largely disordered CdTi/ZrO<sub>2</sub> gate stack, interfacial oxygen 7 nm⁻² by r²SCAN (remark: a learned potential made the glass) => work function of the parted electrode 4.709 eV
largely disordered Ag<sub>3</sub>Ru/Al<sub>2</sub>O<sub>3</sub> gate stack, interfacial oxygen 7 nm⁻² by r²SCAN (remark: a learned potential made the glass) => work function of the parted electrode 5.201 eV
crystalline HfW/Al<sub>2</sub>O<sub>3</sub> gate stack, interfacial oxygen 2 nm⁻² by r²SCAN (remark: a learned potential made the glass) => work function of the parted electrode 4.238 eV, unrelaxed work of separation 3.343 J/m²
Cu<sub>3</sub>Hf/ZrO<sub>2</sub> gate stack by r²SCAN (remark: a learned potential made the glass) => work function of the parted electrode 3.877 eV, unrelaxed work of separation 2.524 J/m²
crystalline MoTaN<sub>2</sub>/ZrO<sub>2</sub> gate stack by r²SCAN (remark: a learned potential made the glass) => work function of the parted electrode 3.533 eV, unrelaxed work of separation 2.492 J/m²
largely disordered Hf3Ba on amorphous ZrO2 with 7 O/nm² between them by r²SCAN (remark: a learned potential made the glass) => work function of the parted electrode 2.854 eV
NiZr/HfSiO<sub>4</sub> gate stack by r²SCAN (remark: a learned potential made the glass) => work function of the parted electrode 3.224 eV, unrelaxed work of separation 2.310 J/m²
largely disordered Zr<sub>3</sub>Rh/Al<sub>2</sub>O<sub>3</sub> gate stack by r²SCAN (remark: a learned potential made the glass) => work function of the parted electrode 3.490 eV, unrelaxed work of separation 4.309 J/m²